{"formula": "HfBr2", "sg": "P63/mmc, No. 194", "case": "temperature: 300", "xc": "r2SCAN+rVV10", "largest principal value of the r2SCAN BTE lattice thermal conductivity tensor at 300 K [W/m·K]": 26.62, "isotopically pure average lattice thermal conductivity at 300 K (r2SCAN, BTE) [W/m·K]": 18.61, "relative weight of four-phonon processes in the scattering of heat-conducting phonons at 300 K (r2SCAN Boltzmann transport) [%]": 6.7, "thermal-conductivity-weighted median phonon mean free path at 300 K from r2SCAN BTE calculations [nm]": 84.2, "lattice thermal conductivity along the a axis at 300 K from the Boltzmann transport equation with r2SCAN [W/m·K]": 26.62, "κ_lat,b (300 K, BTE, r2SCAN) [W/m·K]": 26.62}
{"formula": "BaNiO3", "sg": "P63cm", "case": "temperature: 300", "xc": "r²SCAN", "largest principal value of the r2SCAN BTE lattice thermal conductivity tensor at 300 K [W/m·K]": 38.74, "isotopically pure average lattice thermal conductivity at 300 K (r2SCAN, BTE) [W/m·K]": 15.61, "relative weight of four-phonon processes in the scattering of heat-conducting phonons at 300 K (r2SCAN Boltzmann transport) [%]": 11.6, "thermal-conductivity-weighted median phonon mean free path at 300 K from r2SCAN BTE calculations [nm]": 21.9, "lattice thermal conductivity along the a axis at 300 K from the Boltzmann transport equation with r2SCAN [W/m·K]": 2.64, "κ_lat,b (300 K, BTE, r2SCAN) [W/m·K]": 2.64}
{"formula": "BaCaSn2Te2O12", "sg": "P21, No. 4", "xc": "r²SCAN", "largest principal value of the r2SCAN BTE lattice thermal conductivity tensor at 300 K [W/m·K]": 5.68}
{"formula": "CaRu2H6", "sg": "Pnma, No. 62", "case": "temperature: 300", "xc": "r²SCAN", "largest principal value of the r2SCAN BTE lattice thermal conductivity tensor at 300 K [W/m·K]": 5.18, "isotopically pure average lattice thermal conductivity at 300 K (r2SCAN, BTE) [W/m·K]": 4.58, "relative weight of four-phonon processes in the scattering of heat-conducting phonons at 300 K (r2SCAN Boltzmann transport) [%]": 19.0, "thermal-conductivity-weighted median phonon mean free path at 300 K from r2SCAN BTE calculations [nm]": 29.5, "lattice thermal conductivity along the a axis at 300 K from the Boltzmann transport equation with r2SCAN [W/m·K]": 4.13, "κ_lat,b (300 K, BTE, r2SCAN) [W/m·K]": 3.97}